Pca2_1 Hf0.5Zr0.5O2 (011) slab in vacuum (12 cation layers), spontaneous polarization along c, Hf/Zr/Hf/Zr plane sequence, bare slab / r²SCAN+rVV10 (remark: not checked against measurements; it may have no barrier to the lower form; only metastable) / mean bond length in cation plane 1 from the P+ surface: 2.039 Å / mean bond length in cation plane 2 from the P+ surface: 2.122 Å / mean bond length in cation plane 3 from the P+ surface: 2.130 Å / mean bond length in cation plane 4 from the P+ surface: 2.130 Å / mean bond length in cation plane 5 from the P+ surface: 2.127 Å / mean bond length in cation plane 6 from the P+ surface: 2.123 Å